Computed values

Within r2SCAN, Ni<sub>15</sub>O<sub>16</sub> [R-3m] is found to have an E<sub>f</sub> of -1.1 eV per atom.
Within r2SCAN+rVV10, ZrK<sub>2</sub>Te<sub>3</sub> [P2<sub>1</sub>/c] is found to have an E<sub>f</sub> of -1.2 eV per atom.